DFT results

r2SCAN+rVV10 predicts that Pb2Pd3Sb [P6_3/mmc] has a formation energy from the elements of -0.34 eV per atom.
r2SCAN gives AlInTi4N2 [Pmma] a formation energy from the elements of -1.25 eV per atom.